Simulation summary

When C on O's site next to La on Hf's site in monoclinic HfO2 (space group P21/c) (in its lowest form at each charge) is calculated with r²SCAN (remark: not checked against measurements), the relaxation volume for q = -2, E_F at the VBM is 21.8 Å^3 and the relaxation volume in charge state -2 with the Fermi level at the conduction band minimum is 20.0 Å^3.
When Hf on Al's site next to Mg on Al's site in θ-Al2O3 (space group C2/m) (in its lowest form at each charge) is calculated with DD-r²SCAN (remark: not checked against measurements), the defect relaxation volume for q = 0 is 15.6 Å^3, the strain derivative of the formation energy in charge state 0 under tensile biaxial strain in the (001) plane is -323 meV/% and the ∂E_form/∂ε for [100] uniaxial loading with free lateral relaxation, tensile strain positive, charge 0 is -79 meV/%.
We ran r²SCAN on an O(C)-Al(Si) pair in 3C-silicon carbide (space group F-43m, no. 216) (lowest-energy configuration for each charge state) (remark: not checked against measurements) and found that its relaxation volume for q = +1, E_F at the VBM is 1.1 Å^3, its relaxation volume in charge state +1 with the Fermi level at the conduction band minimum is 0.7 Å^3, its dΔE_f/dε for (001) in-plane biaxial strain (positive in tension), q = +1, ε_F = 0 at the VBM is -22 meV/%, its dE_f/dε for uniaxial stress ∥ [110] (ε > 0 in tension, q = +1, E_F = E_VBM, min. over orientations) is -15 meV/% and its strain coefficient of the formation energy (tension positive) for uniaxial loading along [110] with free lateral relaxation, most positive over orientations, charge +1, Fermi level at E_V is -9 meV/%.
We ran HSE06 on a V(Zn)-Ag(Zn) pair in B4 zinc oxide (lowest-energy configuration for each charge state) (remark: not checked against measurements) and found that its relaxation volume for q = -2, E_F at the VBM is 6.8 Å^3, its relaxation volume in charge state -2 with the Fermi level at the conduction band minimum is 1.6 Å^3, its dΔE_f/dε for (001) in-plane biaxial strain (positive in tension), q = -2, ε_F = 0 at the VBM is -72 meV/%, its dE_f/dε for uniaxial stress ∥ [100] (ε > 0 in tension, q = -2, E_F = E_VBM, min. over orientations) is -24 meV/% and its strain coefficient of the formation energy (tension positive) for uniaxial loading along [100] with free lateral relaxation, most positive over orientations, charge -2, Fermi level at E_V is -18 meV/%.